## WN [P63/mmc], (10-10) surface, 4.9 Å film
GGA-PBEsol results
mean density of states in a window of roughly ±0.4 eV centred on E_F: 0.454 states/eV per atom

## half-Heusler RuSbTa, neutral Ta self-interstitial (Ta_i), relative to the pure elements, supercell of 24 atoms
r²SCAN results
defect formation enthalpy ΔH_f: 2.98 eV

## trigonal AlAs2Ga [P3m1]
HSE06@PBE results
computed bandgap energy: 1.45 eV

## STeTi, neutral Ti vacancy (VTi) in a sheet, +1% in-plane biaxial strain, 36-atom supercell, referenced to the pure elements
GGA-PBE results
defect formation enthalpy ΔH_f: 3.74 eV

## hexagonal tungsten disulfide [P63/mmc], neutral S vacancy (VS), 24-atom simulation cell, S-rich chemical potentials
PBE+D3(BJ) results
defect formation enthalpy ΔH_f: 3.50 eV

## tetragonal gallium phosphate(100) slab [I-4], 9.9 Å thick film
GGA-PBE results
remark: doubtful: it includes the strain energy of another functional's geometry
γ_surf: 0.85 J m⁻²

## tetradymite-type Sb2SeTe2 [R-3m], neutral Sb vacancy (VSb), relative to the pure elements, supercell of 35 atoms
MACE-MPA-0+D3(BJ) (machine-learned potential) results
defect formation enthalpy ΔH_f: 1.09 eV

## monoclinic GaIn2SSe2 [Cm], two-dimensional (2D) nanosheet, number of layers: 1
PET-OMAD-S+D3(BJ) (machine-learned potential) results
E_form: -0.40 eV per atom

## theta-aluminum oxide [C2/m], Zn replacing Al (ZnAl) (4-fold site), substituted fraction x = 1/16
r²SCAN results
computed maximum bandgap in the neighbourhood of the Fermi energy: 5.166 eV
computed occupied-unoccupied gap: 0.000 eV
measured: undoped Al2O3 (θ, C2/m): band gap 7.4 eV

## rhombohedral PbTl(11-20) slab [R-3m], 6.9 Å thick film
LDA results
average nearest-neighbor distance: 3.191 Å
distance between the top and bottom atomic planes of the slab: 4.736 Å
shortest interatomic distance: 3.142 Å

## MgCdSn2O6 [R3], Al substituting for Cd, 1 in 4
GGA-PBEsol results
ΔE_sub: -2.57 eV

## trigonal MoSTe [P-3m1], two-dimensional (2D) nanosheet, 5 layers thick
optB86b-vdW results
remark: doubtful: the gap is so narrow that the bands may be crossed or inverted
computed direct band gap: 1.305 eV